* bare CoSi<sub>2</sub>(111) slab whose topmost trilayer is Si–Co–Si, surface Co atom (bonded to 7 Si, and to I of the adsorbate; 0.5 Å below the adsorbate-free surface's top heavy atom; one of 2 alike) beside reacted SiH2I2 (split into SiH2 (on Co and Si) and 2 × I (on Co and Si)), adsorbed at a surface density of 0.91 × 10¹⁴ per cm²: RPBE ΔSCF on r2SCAN+rVV10 geometries (remark: its lab check passed, but had no case like this; other products may be lower) core-level Co 2p3/2 binding-energy shift (relative to the substrate's own line) -0.19 eV
* Co(0001) (clean surface), surface Co atom (bonded to 9 Co, and to F of the adsorbate; level with the adsorbate-free surface's top heavy atom; one of 6 alike) beside reacted NF3 (split into N (on Co) and 3 × F (on Co)), adsorbed at a surface density of 1.19 × 10¹⁴ per cm²: PBEsol ΔSCF on r2SCAN+rVV10 geometries (remark: its lab check passed, but had no case like this; other products may be lower; about the mean of a spin-split line) core-level Co 2p3/2 binding-energy shift (relative to the substrate's own line) -0.17 eV